* additional copper atom in an amorphous SiOCN matrix containing 11% hydrogen, charge +1, mean over cells: r²SCAN (remark: the glass is a bond-switching model) Q_Bader(Cu) at the initial minimum of the migration path 0.63 e, M_tot at the migration IS 0 μ_B, nearest-neighbor distance of Cu in the initial state of migration 1.94 Å, lattice strain energy of the amorphous network before the migration jump 0.70 eV
* clean Ru(0001) surface, reaction Hf(NMe2)4 → Hf(NMe2)3* + NMe2* (Hf(NMe2)4 = tetrakis(dimethylamido)hafnium) at a full inhibitor layer of C6H6 (bound by C6H6 → C6H6*; 2.5 per nm²), less one molecule per cell,, 1.57 nm² cell: r2SCAN+rVV10 (remark: the inhibitors move aside, over an unknown barrier) r‡(Hf–N) for the reacting atoms 2.61 Å, r‡(Hf–Ru) for the reacting atoms 3.16 Å, r‡(N–Ru) for the reacting atoms 2.64 Å
* gas-phase dissociative electron attachment e⁻ + ZnHMe → ZnH + CH3⁻: B2GP-PLYP-D3(BJ)//ωB97X-D3(BJ) (remark: not checked against measurements) thermochemical threshold at 0 K 3.12 eV
* dissociative electron attachment to gas-phase BiCl₂ yielding Cl⁻ and BiCl: r2SCAN-D4//ωB97X-D3(BJ) (remark: not checked against measurements) thermochemical threshold at 0 K -0.76 eV
* charge-compensated Al/Ge co-doped polar orthorhombic Hf₀.₅Zr₀.₅O₂ (Pca2_1) with Al on 12.5% and Ge on 6.25% of cation sites and vacancies on 3.12% of O sites, stress-free, one quasi-random Hf13Zr13Al4Ge2O62 cell: r2SCAN+rVV10 (remark: not checked against measurements; the polar phase is strongly distorted) B_VRH 154 GPa, VRH shear modulus 75 GPa
* gas-phase reaction HfCpCl3 + cyclo[CH2SiH2CH2SiH2] → Hf(CH2SiH2CH2SiH2(cyclo[CHCHCHCHCH]))Cl3, second reactant: a molecular model of a carbosilane ring of two Si; surface modeled: a low-k organosilicate: ωB97M-V//ωB97X-D3(BJ) (remark: not checked against measurements; the new group bends back onto the metal, which a surface may not allow) enthalpy of reaction at 298 K 72.9 kJ/mol, reaction free energy ΔG at 100 °C and 1 bar 138.8 kJ/mol, reaction free energy ΔG at 200 °C and 1 bar 157.7 kJ/mol, reaction free energy ΔG at 300 °C and 1 bar 176.6 kJ/mol, reaction free energy ΔG at 400 °C and 1 bar 195.5 kJ/mol
* single-layer MoS₂ with an amorphous HfO₂ overlayer, mean line of the regular S atoms inside the monolayer MoS2 in a stack: PBEsol ΔSCF on HSE06+D3(BJ) geometries (remark: one small model of the interface) core-level S 2p3/2 binding energy (from the valence band maximum of monolayer MoS2, calibrated to one measured line) 161.27 eV
* 3C-SiC (F-43m) with In on 6.25% of the C sites (3.0×10²¹ cm⁻³), periodic array of neutral dopants, at the undoped r2SCAN lattice, no spin-orbit coupling: TASK on r2SCAN geometries (remark: not checked against measurements; the valence band edge is ill-defined) calculated mean energy of the second-lowest impurity band in the gap (above the valence band edge) 1.63 eV, calculated bottom of the second-lowest impurity band in the gap (above the valence band edge) 1.17 eV, calculated top of the second-lowest impurity band in the gap (above the valence band edge) 2.07 eV, filling of the second-lowest impurity band in the gap 77 %, share on In of the second-lowest impurity band in the gap 32 %, share on In's neighbors of the second-lowest impurity band in the gap 24 %
* gaseous AlCl(NH2)2, name: diamidochloroaluminium: ωB97M-V without VV10//ωB97X-D3(BJ) (remark: not checked against measurements) static isotropic electronic polarizability α_iso 8.32 Å^3
* clean Co(0001) surface, bis(dimethylamino)dimethylsilane adsorbed, 0.84 nm² cell: r2SCAN+rVV10 (remark: crowded by its periodic images) d_min(N_molecule–Co_surface) 2.26 Å, maximum Si-N bond elongation upon adsorption 4 %, adsorbate net charge from Bader analysis -0.03 e
* gas-phase silyl group transfer between AlH(CH₃)₂ and SiH₄ producing AlH(SiH₃)(CH₃) and CH₄: PBE0-D3(BJ)//ωB97X-D3(BJ) (remark: not checked against measurements) 298 K activation enthalpy for the singlet channel measured from the separated-reactant asymptote 102.7 kJ/mol
* silicon oxycarbide (amorphous, 9 at% C, 0 at% H, model formula Si₄₂C₁₀O₆₄), reaction Si-O + HF → Si-F + H-O of one molecule with one Si-O bond, at one 1.68 Å bond picked for a low product, with the attacked Si bonded to 3 O and 1 C, and the leaving O to 2 Si at an angle of 125° to the bond: r2SCAN+rVV10 (remark: this method missed its lab check on reaction energies; the glass is a bond-switching model) ΔE_rxn (vs. free molecule + empty glass, negative = favourable) -1.91 eV
* rutile TiO2 with 2 Sn for Ti in 8 formula units, one quasi-random cell, stress-free, space group P1: GGA-PBEsol (remark: not checked against measurements) lowest Γ-point optical phonon frequency (24-atom cell, no LO-TO splitting) 42 cm-1, ω_max(Γ) (optical modes, 24-atom cell, no LO-TO splitting) 780 cm-1
* B2 MgAg [Pm-3m]: RPBE + Boltzmann transport (remark: the same calculation in r2SCAN missed its lab check) resistivity due to electron-phonon scattering at 295 K 3.94 μΩ-cm, resistivity due to electron-phonon scattering at 373 K 5.04 μΩ-cm, resistivity due to electron-phonon scattering at 673 K 9.23 μΩ-cm
* La3HfBi5 [P63/mcm], r2SCAN structure: r2SCAN with spin–orbit coupling (remark: without dispersion, so weakly bound layers or chains may lie too far apart) Fermi velocity averaged over the Fermi surface 5.68 ×10⁵ m/s
* the gas-phase ion-pair formation e⁻ + GaCl3(SMe2) → GaCl2(SMe2)⁺ + Cl⁻ + e⁻: B2GP-PLYP-D3(BJ)//ωB97X-D3(BJ) (remark: not checked against measurements) thermochemical threshold at 0 K 7.32 eV